Calculated properties

We ran TPSS on NbRu2Ta (P4/mmm) (ε_biax = +1.6% in the (001) plane) and found that its density of states within about 0.2 eV of the Fermi level is 0.900 states/eV per atom and its mean Fermi velocity is 3.693 10⁵ m/s. When GeSn (I-4m2) (ε = +3.6% along [110], all other strain components zero) is calculated with PBE, the density of states within about 0.2 eV of the Fermi level is 0.488 states/eV per atom, the mean Fermi velocity is 11.82 10⁵ m/s and the uniaxial stress, positive in tension is 3.598 GPa. We ran LDA (VWN) on C5Ta4Zr (R-3m) (at p = 15 GPa) and found that its density of states within about 0.2 eV of the Fermi level is 0.269 states/eV per atom. When TaVCSi (R3m) is calculated with LDA, the density of states within about 0.2 eV of the Fermi level is 0.873 states/eV per atom. We ran PBE on CNNb2 (R-3m) (ε_biax = +3.6% in the (0001) plane) and found that its density of states within about 0.2 eV of the Fermi level is 0.448 states/eV per atom. When B3GaN3Sb (Pmm2) is calculated with vdW-DF-C09, the density of states within about 0.2 eV of the Fermi level is 0.146 states/eV per atom. When a sheet of TaWS2Se2 (+0.5% biaxial strain in its plane) is calculated with PW91, the density of states within about 0.2 eV of the Fermi level is 0.450 states/eV per atom. We ran r2SCAN on HfNiSi4Ti2 (Pm) (ε_biax = -0.75% in the (100) plane) and found that its density of states within about 0.2 eV of the Fermi level is 0.537 states/eV per atom, its energy relative to the unstrained cell is 1.318 meV/atom and its mean in-plane stress, positive in tension is -1.698 GPa. We ran PBEsol on CaSb2Zn2 (P-3m1) (at p = 1 GPa) and found that its density of states within about 0.2 eV of the Fermi level is 0.050 states/eV per atom. We ran PBEsol on AgAl2Ni (R3m) (ε_biax = +1.5% in the (0001) plane) and found that its density of states within about 0.2 eV of the Fermi level is 0.491 states/eV per atom, its mean Fermi velocity is 5.314 10⁵ m/s and its mean in-plane stress, positive in tension is 2.832 GPa. We ran revPBE on SrAg2 (Fd-3m) and found that its density of states within about 0.2 eV of the Fermi level is 0.634 states/eV per atom. We ran r²SCAN+rVV10 on MoSSe3V (P3m1) (+2% (0001) biaxial strain, out-of-plane dimension fixed) and found that its density of states within about 0.2 eV of the Fermi level is 0.139 states/eV per atom, its spin polarisation near the Fermi level is 21.12 % and its largest spin moment on one atom is 1.139 μB. When LuPb2 (I4/mmm) is calculated with LDA, the density of states within about 0.2 eV of the Fermi level is 0.892 states/eV per atom. We ran r2SCAN on a free-standing 2D crystal of MoS6VW and found that its density of states within about 0.2 eV of the Fermi level is 0.406 states/eV per atom. Experimentally, Ge (Fd-3m) has a shear modulus of 52 GPa (300 K, sqrt(C44(C11-C12)/2) from single-crystal constants), a Young's modulus of 138 GPa, a Poisson's ratio of 0.278 (close to -s12/s11, cube-axis value) and a Knoop hardness of 780 kgf/mm², or 7.65 GPa (diamond, 300 K). When diamond-cubic germanium (Fd-3m) is calculated with LDA, the density of states within about 0.2 eV of the Fermi level is 0.018 states/eV per atom, the shear modulus (Hill average) is 48.80 GPa, the Young's modulus (Hill average) is 119.3 GPa, the energy relative to the Pm-3m structure is -190.0 meV/atom, the Poisson's ratio (Hill average) is 0.222 and the Vickers hardness (empirical estimate) is 7.369 GPa. We ran rSCAN on HfN2Ti (P-6m2) ([11-20]–[1-100] shear strain: +2.25%) and found that its density of states within about 0.2 eV of the Fermi level is 0.275 states/eV per atom, its energy relative to the unstrained cell is 3.164 meV/atom and its shear stress is 4.329 GPa. We ran PBEsol on L12 Ir3Ta (ε_biax = +0.75% in the (001) plane) and found that its density of states within about 0.2 eV of the Fermi level is 0.367 states/eV per atom, its mean Fermi velocity is 6.068 10⁵ m/s, its energy relative to the unstrained cell is 2.976 meV/atom and its mean in-plane stress, positive in tension is 4.413 GPa. When Ru2N (R-3m) is calculated with WC, the density of states within about 0.2 eV of the Fermi level is 0.977 states/eV per atom and the mean Fermi velocity is 4.705 10⁵ m/s. We ran r²SCAN+rVV10 on TiMoS3Te (P3m1) and found that its density of states within about 0.2 eV of the Fermi level is 0.481 states/eV per atom, its spin polarisation near the Fermi level is 62.48 % and its largest spin moment on one atom is 0.488 μB. When NbZn2Zr (Amm2) is calculated with r2SCAN, the density of states within about 0.2 eV of the Fermi level is 0.940 states/eV per atom and the mean Fermi velocity is 3.190 10⁵ m/s. When CoCrFeSi (F-43m) (at p = 20 GPa) is calculated with PBEsol, the density of states within about 0.2 eV of the Fermi level is 0.909 states/eV per atom, the mean Fermi velocity is 1.705 10⁵ m/s, the spin polarisation near the Fermi level is -0.15 % and the largest spin moment on one atom is 2.021 μB. When Mn6N2NiPt (P4/mmm) (+2.4% (001) biaxial strain, out-of-plane dimension fixed) is calculated with LDA, the density of states within about 0.2 eV of the Fermi level is 1.252 states/eV per atom and the mean in-plane stress, positive in tension is 17.42 GPa. When GeHfSiTi (Pmm2) is calculated with PBEsol, the density of states within about 0.2 eV of the Fermi level is 0.444 states/eV per atom. We ran PBEsol on WC-type chromium monocarbide and found that its density of states within about 0.2 eV of the Fermi level is 0.316 states/eV per atom, its mean Fermi velocity is 3.778 10⁵ m/s, its shear modulus (Hill average) is 264.5 GPa, its Young's modulus (Hill average) is 641.3 GPa, its elastic constant C11 is 629.1 GPa and its elastic constant C12 is 190.9 GPa. When ScGe2GaTe5 (P3m1) (-1% biaxial strain in the (0001) plane) is calculated with rVV10, the density of states within about 0.2 eV of the Fermi level is 0.401 states/eV per atom, the energy relative to the unstrained cell is 1.047 meV/atom and the mean in-plane stress, positive in tension is -0.573 GPa. When As2Cu2Sr (P-3m1) (ε_biax = -1.2% in the (0001) plane) is calculated with PBEsol, the density of states within about 0.2 eV of the Fermi level is 0.597 states/eV per atom, the energy relative to the unstrained cell is 1.324 meV/atom and the mean in-plane stress, positive in tension is -0.963 GPa. When GeNi4Si (P-6m2) (at p = 2.5 GPa) is calculated with r2SCAN, the density of states within about 0.2 eV of the Fermi level is 0.547 states/eV per atom. As measured, Ni0.8Mn0.2 (alloy) has an ordered moment of 0.98 μB (for Mn, 96 K, in 20 kOe field, neutron diffuse scattering). When MnNi4 (R-3m) is calculated with LDA (VWN), the density of states within about 0.2 eV of the Fermi level is 1.742 states/eV per atom, the spin polarisation near the Fermi level is -34.25 % and the largest spin moment on one atom is 0.463 μB. We ran WC on Pt2Al3 (P-3m1) and found that its density of states within about 0.2 eV of the Fermi level is 0.175 states/eV per atom. When BiCu6Ga (P-6m2) is calculated with PBE, the density of states within about 0.2 eV of the Fermi level is 0.308 states/eV per atom. We ran LDA on GdRu3 (Pm-3m) and found that its density of states within about 0.2 eV of the Fermi level is 1.335 states/eV per atom, its mean Fermi velocity is 3.971 10⁵ m/s, its spin polarisation near the Fermi level is 18.64 % and its largest spin moment on one atom is 7.090 μB. When FeB-type titanium monosilicide (Pnma) (-2.25% (001) biaxial strain, out-of-plane dimension fixed) is calculated with PBE, the density of states within about 0.2 eV of the Fermi level is 0.305 states/eV per atom, the energy relative to the unstrained cell is 18.47 meV/atom and the mean in-plane stress, positive in tension is -8.917 GPa.